Calculated properties

According to rev-vdW-DF2, Rb2AgSb (Cmcm) has a computed band gap of 1.21 eV.
According to vdW-DF3-opt1, Cs2KRbPt2C4 (Cm) (-1% biaxial strain in the (010) plane) has a computed band gap of 1.13 eV.